{"formula": "LuAG (Lu₃Al₅O₁₂)", "xc": "DFT-r2SCAN", "separation between the self-trapped electron level and the bottom of the conduction band [eV]": 1.20, "self-trapping energy EST for electrons [eV]": 0.24, "E_CBM − E_level for an electron self-trapped on lutetium [eV]": 1.20}
{"formula": "R-Nb₂O₅", "sg": "C2/m, monoclinic", "xc": "DFT-HSE06", "theoretical minimum direct band gap [eV]": 4.54, "theoretical Eg^SOC [eV]": 3.86, "ρ_calc [g cm⁻³]": 4.53, "E_hull (compound itself excluded from the hull) [meV/atom]": -74, "experiment": "Nb2O5 (orthorhombic, Pbam): band gap = 3.5 eV; Nb2O5 (phase not stated): band gap = 3.4 eV (approximate), density = 4.46 g/cm³"}